When C on O's site next to Ta on Hf's site in monoclinic HfO2 in P21/c (charge 0, spin 1/2, on the O site with 4 Hf at a mean 2.20 Å, about C1 symmetry, nucleus: Ta with 6 O at 1.96 to 2.26 Å and 1 C at 2.03 Å, part of the defect, 2.03 Å from the atom with the most spin) is calculated with PBEsol on HSE06 geometries (remark: transition-metal guests' couplings missed their lab check; this charge is never the stable one; the PAW potential made test molecules' isotropic parts too large; the isotropic part lacks core polarization), the isotropic hyperfine coupling constant of ¹⁸¹Ta is -59.1 MHz.